LaTiCu2Ga (I-4m2), on the lattice of LaTiIr2Ga by r2SCAN meta-GGA -> phonon-limited resistivity at 300 K 102 μΩ cm
Ir2NiAgAl4 (Cmmm) by r2SCAN meta-GGA -> phonon-limited resistivity at 300 K 17 μΩ cm
Nb3B2 (P4/mbm) by DFT (PBEsol) -> phonon-limited resistivity at 300 K 9 μΩ cm; vs measured: resistivity = 45 μΩ cm (300 K)
TaNbVSi6 (P2) by r2SCAN meta-GGA -> phonon-limited resistivity at 300 K 36 μΩ cm
Mo2GaC (R3m) by DFT (PBEsol) -> phonon-limited resistivity at 300 K 17 μΩ cm
D022 TaPd3 (I4/mmm) by r2SCAN meta-GGA -> phonon-limited resistivity at 300 K 10 μΩ cm
Sr2CdSi (Amm2) by DFT (PBEsol) (remark: doubtful) -> phonon-limited resistivity at 300 K 100 μΩ cm
CoB (P6_3/mmc) by DFT (PBEsol) -> phonon-limited resistivity at 300 K 7 μΩ cm; vs measured: CoB (Pnma): resistivity = 76 μΩ cm (298 K)
TaGaAl2 (I4/mmm) by r2SCAN meta-GGA -> phonon-limited resistivity at 300 K 22 μΩ cm
ZrNbSiC (P-6m2) by DFT (PBEsol) -> phonon-limited resistivity at 300 K 35 μΩ cm
YCu3Ge (P4mm), on the lattice of YPt3Ge by r2SCAN meta-GGA -> phonon-limited resistivity at 300 K 76 μΩ cm
W2NbMo5 (C2/m) by DFT (PBEsol) -> phonon-limited resistivity at 300 K 5 μΩ cm
CaMgGe2Al (I-4m2) by DFT (PBEsol) -> phonon-limited resistivity at 300 K 30 μΩ cm
Ti2Pt3 (C2/m) by DFT (PBEsol) -> phonon-limited resistivity at 300 K 64 μΩ cm
TiRh4Zn2Mg (P4/mmm) by r2SCAN meta-GGA -> phonon-limited resistivity at 300 K 9 μΩ cm
Y4SnN2S (P-6m2) by r2SCAN meta-GGA -> phonon-limited resistivity at 300 K 36 μΩ cm
YZrAs (P4/nmm) by DFT (PBEsol) -> phonon-limited resistivity at 300 K 43 μΩ cm
Mo3IrAgAl3 (P3m1) by r2SCAN meta-GGA -> phonon-limited resistivity at 300 K 71 μΩ cm
Hf2Ti2C3 (I4/mmm) by r2SCAN meta-GGA -> phonon-limited resistivity at 300 K 50 μΩ cm
Zr2Al (I4/mmm) by DFT (PBEsol) -> phonon-limited resistivity at 300 K 31 μΩ cm; vs measured: Zr2Al (phase not stated): resistivity = 80 μΩ cm (293 K)
TiZr3Ga2 (Fmm2) by DFT (PBEsol) -> phonon-limited resistivity at 300 K 46 μΩ cm
Hf3Pd (P4/mmm) by r2SCAN meta-GGA -> phonon-limited resistivity at 300 K 45 μΩ cm
NiAlP (F-43m) by r2SCAN meta-GGA -> phonon-limited resistivity at 300 K 26 μΩ cm
fcc Ca (Fm-3m), -1.5% uniaxial strain along [111] by DFT (PBEsol) -> phonon-limited resistivity at 300 K 11 μΩ cm; vs measured: unstrained Ca (fcc, Fm-3m): resistivity = 3.6 μΩ cm (295 K)